First-principles data

## ferroelectric orthorhombic ZrO2, Si at an interstitial site
G0W0 from r2SCAN + r2SCAN relaxation energies results
remark: a lower state may be missing; the host's gap may be too narrow; the guest may have taken a host atom's site; not converged with the cell's size; not checked against measurements
transition level above valence band (0/-4): 4.93 eV